orthorhombic Cu₂GeO₆Sn in No. 25 by r2SCAN+D3(BJ) (remark: not the ground state; doubtful: the cell and its end members may not have kept one structure) → energy of mixing from CuGeO3 and CuSnO3 in the Pmma structure 32.05 meV/atom